When a (001)-oriented surface of BaCu(PO4)F in #19 (BaO-terminated, with O beneath, from the bulk band edges) is calculated with HSE06, the electron affinity χ is 2.13 eV.
We ran HSE06 on a (11-20)-oriented surface of Ba7Pd(BO3)6 in #148 (terminated by half a plane of Ba2O2, with Ba beneath, from the bulk band edges) and found that its electron affinity χ is 1.63 eV.